Computed values

RPBE ΔSCF on r2SCAN+rVV10 geometries predicts that a surface Rh atom (bonded to 9 Rh, and to C and Al of the adsorbate; 0.2 Å above the adsorbate-free surface's top heavy atom; one of 2 alike) beside intact adsorbed AlMe3 on Rh(111) (clean surface) (adsorbate coverage of 1.01 per nm²) (remark: its lab check passed, but had no case like this) has a core-level Rh 3d5/2 binding energy (from the Fermi level, calibrated to one measured line) of 307.16 eV and a core-level Rh 3d5/2 binding-energy shift (relative to the substrate's own line) of -0.06 eV.